First-principles data

| crystal | symmetry | case | theory | remark | result |
|---|---|---|---|---|---|
| orthorhombic ordered W$_{0.6}$Mo$_{0.4}$Si$_2$(010) | Fmmm | 7.8 Å film | r2SCAN | - | work function 4.59 eV |
| hexagonal NiCu(11$\bar{2}$0) | P$\bar{6}$m2 | 4.9 Å film | PBEsol | doubtful | density of states within about 0.2 eV of the Fermi level 1.402 states/eV per atom |
| monoclinic ordered Sn$_{0.25}$Ge$_{0.25}$Si$_{0.5}$O$_2$ | C2 | - | SevenNet-0 (machine-learned potential) | - | shear modulus (Hill average) 23.84 GPa; Young's modulus (Hill average) 49.23 GPa; highest zone-centre vibration of the computed cell 1050 cm⁻¹; energy of mixing from GeSiO4 and SnSiO4 in the C2221 structure 2.089 meV/atom; Poisson's ratio (Hill average) 0.032; longitudinal speed of sound in a polycrystal 3.936 km/s |
| orthorhombic ordered Mg$_{0.25}$Cd$_{0.25}$Zn$_{0.5}$O(010) | Amm2 | 4.0 Å film | LDA | doubtful: it includes the strain energy of another functional's geometry | surface energy 2.83 J/m² |
| monoclinic Zr$_4$AgCu | C2/m | - | PBEsol | - | formation energy -0.11 eV per atom |
| cubic BeFeCoSi(110) | F$\bar{4}$3m | 7.5 Å film | LDA | doubtful: it includes the strain energy of another functional's geometry | surface energy 3.09 J/m² |
| TaVN2 | P-6m2 | (11-20) surface, 4.3 Å film | PBE | - | calculated band gap 0.00 eV |
| sinoite (disilicon dinitride oxide) | - | (010) surface, 11.1 Å film | HSE06 | - | electron affinity 3.06 eV |
| TiGeSi | F222 | (110) surface, 8.5 Å film | AM05 | - | work function 3.76 eV |
| tetragonal gallium phosphate(100) | I$\bar{4}$ | 9.9 Å film | SCAN | doubtful: it includes the strain energy of another functional's geometry | surface energy 1.03 J/m² |
| tetragonal ordered Rb$_{0.5}$Na$_{0.5}$H | P4/mmm | - | PBEsol | doubtful: the cell and its end members may not have kept one structure | energy of mixing from NaH and RbH in the Fm-3m structure 98.91 meV/atom |
| rhombohedral InAlO$_3$(11$\bar{2}$0) | R3c | 7.7 Å film | optB88-vdW | doubtful: it includes the strain energy of another functional's geometry | surface energy 1.52 J/m² |